Simulation summary

We ran r2SCAN+rVV10 on the band of the antisymmetric deformation of CH3 bonded to C (mixed with the scissor of CH2 bonded to two C; 2 modes per cell) at the reacting site after the step O-H* + O-Si(nPr)Cl2* → (O)2Si(nPr)Cl* + HCl (earlier: Si(nPr)Cl3 binds at O-H and loses Cl as HCl) on a-SiO$_2$ with 4.1 surface OH sites per nm² (1.5 nm² cell) (remark: one small patch, and a learned potential made the glass; the product may have lower forms) and found that its contrib. of named motion to band is 79 %.